{"formula": "γ′-Fe₃NiN", "case": "at p = 3 GPa", "xc": "GGA-PBEsol", "density of states at the Fermi level [states/eV per atom]": 1.361, "electron spin polarization in an energy window around E_F [%]": -39.21, "highest spin magnetic moment among all atomic sites [μB]": 1.910}
{"formula": "HfTi2ZrO8", "sg": "Pmmm", "xc": "GGA-PBEsol", "density [g/cm3]": 5.949, "mean nearest-neighbour distance [angstrom]": 1.986, "unit-cell parameter a [angstrom]": 3.100, "lattice parameter b [angstrom]": 6.638, "c-axis lattice parameter [angstrom]": 6.694, "average Zr-site bond length (6 nearest neighbors) [angstrom]": 2.075}
{"formula": "Cd₃SSe₂", "sg": "I4/mmm", "xc": "optB88-vdW", "average volume per atom [A^3/atom]": 22.4}
{"formula": "NaPb", "sg": "P4/mmm", "xc": "MACE-MPA-0 (machine-learned potential)", "bulk modulus K [GPa]": 24}